Calculations on dissolved Ag in zirconium nitride (ZrN) [Fm$\bar{3}$m, cubic] (rich limits set by the pure elements or spontaneous vacancies, ignoring other compounds) with optB86b-vdW on r²SCAN geometries (remark: the same calculation in r2SCAN missed its lab check) yield an equilibrium activation energy for diffusion by the Zr vacancy mechanism, relative to its most stable site (Zr-rich limit) of 6.33 eV, an activation energy for N-vacancy-mediated diffusion at equilibrium under Zr-rich conditions, referenced to the most stable site of 3.25 eV, an activation energy for Zr-vacancy-mediated diffusion at equilibrium under N-rich conditions, referenced to the most stable site of 3.35 eV and an equilibrium activation energy for diffusion by the N vacancy mechanism, relative to its most stable site (N-rich limit) of 11.54 eV.
With optB86b-vdW on r²SCAN geometries, we obtain for dissolved W in ZrB2 [P6/mmm] (rich limits set by the pure elements or spontaneous vacancies, ignoring other compounds) (remark: the same calculation in r2SCAN missed its lab check; may not be converged with the cell's size; this route is in doubt) an equilibrium activation energy for diffusion by the Zr vacancy mechanism, relative to its most stable site (Zr-rich limit) of 11.46 eV and an activation energy for Zr-vacancy-mediated diffusion at equilibrium under B-rich conditions, referenced to the most stable site of 8.30 eV.